1. D023 MgAg₃ (No. 139): r²SCAN compression modulus 89 GPa
2. orthorhombic TaMnCo₂B₆ (No. 38), without spin polarization: r²SCAN compression modulus 307 GPa